HSE06 with spin–orbit coupling gives the GaAs–ZnSe heterointerface, strained to Ge (110) (remark: this method failed a lab check: barrier for electrons) a ΔEc (ZnSe relative to GaAs) of 0.057 eV. Experimentally, the interface of GaAs with ZnSe has a conduction band offset of 0.113 eV (in size, internal photoemission).
r2SCAN+rVV10 predicts that a CoO(100)/AlInAs2(001) [zincblende (100)] junction has a W_sep of 0.96 J/m², a minimum distance across the interface d_min of 2.22 Å and an interfacial dipole of -0.52 eV.
HSE predicts that Y in place of Ni at the interface of NiSi2(111) on Si(111), type B (1.95×10¹⁴ per cm²) (remark: another sort of site lies lower; a lone dopant may differ; an idealized interface; the same calculation in r2SCAN failed its lab check) has an energy at an interstitial site in the interface with respect to the main interfacial site of -0.66 eV, a site energy when replacing nickel in the second atomic layer of NiSi2, with the main interface site taken as zero of -0.02 eV and an energy for Ni-site substitution in the NiSi2 interior with respect to the main interfacial site of 2.83 eV.
r²SCAN predicts that YIn on diamond(110) has an energy per unit interface area of 3.31 J/m².